DFT results

## ordered Hf0.5Ti0.5N (space group C2/m), R-3m order
r2SCAN results
average DOS within approximately ±0.4 eV of the Fermi level: 0.390 states/eV per atom
energy difference ΔE with respect to the C2/m ordered configuration: 2.164 meV/atom